the learned potential PET-OMATPES, at its own relaxed structure and not DFT's predicts that LiFeCoGe (F-43m, cubic) has a MLIP-relaxed volume of 11.63 Å3/atom, a MLIP formation energy (MLIP-relaxed structures) of -0.174 eV atom⁻¹ and a formation energy with respect to competing phases, with relaxations and energies from the same ML interatomic potential of 93 meV atom⁻¹. the learned potential PET-MAD, at its own relaxed structure and not DFT's predicts that Cs2Ru4As3Se (Amm2, orthorhombic) has a MLIP-relaxed volume of 24.40 Å3/atom, a MLIP formation energy (MLIP-relaxed structures) of -0.534 eV atom⁻¹ and a formation energy with respect to competing phases, with relaxations and energies from the same ML interatomic potential of 51 meV atom⁻¹. the learned potential PET-MAD, at its own relaxed structure and not DFT's predicts that Sc16Ge7Si6 (P1) has a MLIP-relaxed volume of 19.83 Å3/atom, a MLIP formation energy (MLIP-relaxed structures) of -0.795 eV atom⁻¹ and a formation energy with respect to competing phases, with relaxations and energies from the same ML interatomic potential of 122 meV atom⁻¹. the learned potential PET-OMATPES, at its own relaxed structure and not DFT's predicts that Tl2NiSbO5 (P1, triclinic) has a MLIP-relaxed volume of 15.80 Å3/atom, a MLIP formation energy (MLIP-relaxed structures) of -1.154 eV atom⁻¹ and a formation energy with respect to competing phases, with relaxations and energies from the same ML interatomic potential of 51 meV atom⁻¹. the learned potential PET-MAD, at its own relaxed structure and not DFT's predicts that AgSe2O5 (C2/c, monoclinic) has a MLIP-relaxed volume of 17.30 Å3/atom, a MLIP formation energy (MLIP-relaxed structures) of -0.572 eV atom⁻¹ and a formation energy with respect to competing phases, with relaxations and energies from the same ML interatomic potential of 58 meV atom⁻¹. the learned potential PET-MAD, at its own relaxed structure and not DFT's predicts that YSnAs2 (P4/nmm, tetragonal) has a MLIP-relaxed volume of 24.85 Å3/atom, a MLIP formation energy (MLIP-relaxed structures) of -0.858 eV atom⁻¹ and a formation energy with respect to competing phases, with relaxations and energies from the same ML interatomic potential of 87 meV atom⁻¹. the learned potential PET-OMat, at its own relaxed structure and not DFT's predicts that CsNd2Sb6 (P4mm, tetragonal) has a MLIP-relaxed volume of 33.76 Å3/atom, a MLIP formation energy (MLIP-relaxed structures) of -0.536 eV atom⁻¹ and a formation energy with respect to competing phases, with relaxations and energies from the same ML interatomic potential of 106 meV atom⁻¹. the learned potential PET-MAD, at its own relaxed structure and not DFT's gives Na4CuO2I2 (Fmmm, orthorhombic) a MLIP-relaxed volume of 23.06 Å3/atom, a MLIP formation energy (MLIP-relaxed structures) of -1.276 eV atom⁻¹ and a formation energy with respect to competing phases, with relaxations and energies from the same ML interatomic potential of 77 meV atom⁻¹. the learned potential PET-MAD, at its own relaxed structure and not DFT's predicts that LaAg2Zn2 (I4/mmm, tetragonal) has a MLIP-relaxed volume of 20.37 Å3/atom, a MLIP formation energy (MLIP-relaxed structures) of -0.291 eV atom⁻¹ and a formation energy with respect to competing phases, with relaxations and energies from the same ML interatomic potential of 17 meV atom⁻¹. the learned potential PET-OMATPES, at its own relaxed structure and not DFT's gives U11Mo2N7 (I4/mmm, tetragonal) a MLIP-relaxed volume of 15.95 Å3/atom, a MLIP formation energy (MLIP-relaxed structures) of -0.983 eV atom⁻¹ and a formation energy with respect to competing phases, with relaxations and energies from the same ML interatomic potential of 96 meV atom⁻¹. the learned potential PET-MAD, at its own relaxed structure and not DFT's predicts that LaHfTaO6 (P312, trigonal) has a MLIP-relaxed volume of 14.27 Å3/atom, a MLIP formation energy (MLIP-relaxed structures) of -3.576 eV atom⁻¹ and a formation energy with respect to competing phases, with relaxations and energies from the same ML interatomic potential of 46 meV atom⁻¹. the learned potential PET-OMATPES, at its own relaxed structure and not DFT's predicts that PdZrF6 (R-3, rhombohedral) has a MLIP-relaxed volume of 14.90 Å3/atom, a MLIP formation energy (MLIP-relaxed structures) of -3.005 eV atom⁻¹ and a formation energy with respect to competing phases, with relaxations and energies from the same ML interatomic potential of 53 meV atom⁻¹. the learned potential PET-OMATPES, at its own relaxed structure and not DFT's gives NaBa2Fe3O7 (R3) a MLIP-relaxed volume of 16.24 Å3/atom, a MLIP formation energy (MLIP-relaxed structures) of -2.043 eV atom⁻¹ and a formation energy with respect to competing phases, with relaxations and energies from the same ML interatomic potential of 54 meV atom⁻¹. the learned potential PET-OMATPES, at its own relaxed structure and not DFT's gives La3Co2Sn4Sb3 (Cmmm, orthorhombic) a MLIP-relaxed volume of 25.19 Å3/atom, a MLIP formation energy (MLIP-relaxed structures) of -0.628 eV atom⁻¹ and a formation energy with respect to competing phases, with relaxations and energies from the same ML interatomic potential of 137 meV atom⁻¹. the learned potential PET-MAD, at its own relaxed structure and not DFT's gives CsScGeSe3 (Cmcm, orthorhombic) a MLIP-relaxed volume of 32.04 Å3/atom, a MLIP formation energy (MLIP-relaxed structures) of -1.268 eV atom⁻¹ and a formation energy with respect to competing phases, with relaxations and energies from the same ML interatomic potential of 110 meV atom⁻¹.